Simulation summary

MACE-MPA-0 (machine-learned potential) gives the Nb-V-Cr compound NbV2Cr21 (#12) a ΔE_f of 0.0 eV per atom.
GGA-PBEsol gives a zinc-on-iron substitution (next to 6 Al and 2 Ga) in Fe-Ga-Al compound Fe4GaAl3 (#47) (6.25% Zn substitution) a lattice parameter along the a axis of 2.856 angstrom, a lattice parameter b of 4.039 angstrom, a lattice parameter c of 8.089 angstrom, an average bond length at the dopant site (8 nearest neighbors) of 2.570 angstrom and a relative change in mean atomic volume of 1.114 %.
HSE predicts that Ga substituting for Sn (site 3 of 3) in MgLa2Pt3Sn4 (C222) (1 in 12) has a mean density of states in a window of roughly ±0.4 eV centred on E_F of 0.346 states/eV per atom.
SevenNet-l3i5+D3(BJ) (machine-learned potential) gives an arsenic-on-tellurium substitution (site 1 of 4) in indium aluminum telluride InAl3Te4 (#186) (1-in-24 replacement) a substitution energy E_sub of 0.5 eV.
GGA-PBEsol predicts that AgZnCdAlS4 (I-4) has a mean high-frequency relative permittivity of 6.172 and a n_avg (long-wavelength limit, mean over directions) of 2.484.
LDA gives a neutral selenium vacancy in thallium mercury selenide Tl2HgSe2 (#14) (supercell size: 30 atoms) a calculated width of the largest electronic gap close to E_F of 0.810 eV and a calculated HOMO-LUMO gap of 0.810 eV.
r²SCAN gives the (100) surface of Ba2MnO4 (I4/mmm) (9.8 Å film) (remark: not the ground state) a specific surface energy of 1.1 J m-2.
LDA predicts that a phosphorus-on-nitrogen substitution in scandium nitride Sc3N2 (#164) (1-in-14 replacement) has a mean density of states in a window of roughly ±0.4 eV centred on E_F of 0.404 states/eV per atom.
vdW-DF2 gives the neutral carbon interstitial in lanthanum rhodium platinum phosphide La2Rh3PtP4 (#21) (30-atom supercell, referenced to the pure elements) (remark: doubtful: it includes the strain energy of another functional's geometry) a defect formation enthalpy ΔH_f of 2.8 eV.
optB88-vdW gives HfZr2S2Te4 (#8) a mean density of states in a window of roughly ±0.4 eV centred on E_F of 0.260 states/eV per atom.
HSE predicts that the Zr-Bi compound Zr4Bi3 (#220) has a mean density of states in a window of roughly ±0.4 eV centred on E_F of 0.627 states/eV per atom.
r²SCAN+D3(BJ)-ATM gives a neutral cadmium vacancy (site 1 of 3) in cadmium zinc sulfide Cd3Zn4S7 (#8) (28-atom supercell, referenced to the pure elements) a defect formation enthalpy ΔH_f of 4.3 eV.
PET-OMat-S (machine-learned potential) predicts that a silver-on-zinc substitution in Y-Zn-Al compound Y2ZnAl (#225) (1-in-8 replacement) has a substitution energy E_sub of 0.2 eV.
HSE gives the magnesium zinc scandium arsenide MgZnScAs2 (#156) (remark: doubtful: it includes the strain energy of another functional's geometry) a ΔE_mix vs. P-3m1 Mg2ScAs2 and P-3m1 Zn2ScAs2 of -4.226 meV atom⁻¹.
GGA-PBEsol gives the Pd-Ag-Hg compound Pd4Ag2Hg (#71) a bulk modulus of 160 GPa.
PET-OMat-S (machine-learned potential) predicts that a neutral cesium vacancy in cesium potassium chromium bromide Cs2KCrBr6 (#225) (30-atom supercell, referenced to the pure elements) has a defect formation enthalpy ΔH_f of 4.1 eV.
HSE gives the (100) surface of PtSnS (Pca21) (9.2 Å film) an electron affinity of 4.4 eV.
HSE predicts that a neutral Au interstitial in Mg5AuZn2 (Fmmm) (32-atom cell, from the pure elements) (remark: doubtful: it includes the strain energy of another functional's geometry) has a defect formation enthalpy ΔH_f of 0.0 eV.
GGA-PBEsol predicts that FeSi-type cobalt monogermanide has a cell volume per atom of 12 Å3/atom.
GGA-PBEsol gives a (110) slab of Pt-Cu compound Pt5Cu4 (#139) (t_film = 11.4 Å) a calculated energy gap of 0.0 eV.
HSE predicts that Ga6Al9As2P10Sb3 (P1) (far pair) has a closest separation of the As atom pair of 6.697 angstrom.
r²SCAN gives a palladium-on-germanium substitution (site 1 of 3) in iridium germanide IrGe4 (#152) (1-in-24 replacement) a lattice parameter along the a axis of 6.225 angstrom, a lattice parameter c of 7.801 angstrom, an average bond length at the dopant site (9 nearest neighbors) of 2.779 angstrom and a relative change in mean atomic volume of -0.303 %.
GGA-PBEsol gives Cu2HPS4 (#1) a G_H of 29.52 GPa, a Hill-averaged Young's modulus of 74.41 GPa, a Poisson's ratio (Voigt–Reuss–Hill average) of 0.260, a speed of sound (longitudinal, polycrystalline) of 4.973 km s⁻¹, a S-wave velocity of the polycrystalline material of 2.830 km s⁻¹ and a Debye temperature from elastic wave velocities of 370.3 K.
r²SCAN+SOC predicts that a tin-on-arsenic substitution in a sheet of Co2AsTe2 (1-in-7 replacement) has a mean density of states in a window of roughly ±0.4 eV centred on E_F of 0.492 states/eV per atom.